Formula, Symmetry, Case, Functional, Remark, Calculated E_gap [eV]
Hf₆NO, "P3̄, No. 147", "+2% (0001) biaxial strain, out-of-plane dimension fixed", DFT (PBEsol), -, 0.00
Mg3MoN4, Pmn21, -0.75% biaxial strain in the (010) plane, DSH, -, 5.07
GeSi8C, R3m, -4.5% uniaxial strain along [11-20], DFT (PBEsol), -, 0.00
MnPb₂, "I4/mcm, No. 140", -, HSE06 hybrid DFT, not the ground state, 0.00